* (0001) surface of β-Si3N4 with NH2 and NH coverages of 6.0 and 6.0 nm⁻², surface N atom (bonded to H and Si, and to Hf of the adsorbate; 0.1 Å above the adsorbate-free surface's top heavy atom; one of 2 alike) beside the adsorbed product of the step N-H* + N-Hf(NMe2)3* → (N)2Hf(NMe2)2* + HNMe2 (earlier: Hf(NMe2)4 binds at N-H and loses NMe2 as HNMe2), coverage 0.67 per nm²: r²SCAN on r²SCAN+rVV10 geometries (remark: the product may have lower forms) ground-state q_Bader(N) -1.79 e, net Bader charge of the core-ionized nitrogen atom, core-hole charge included -1.47 e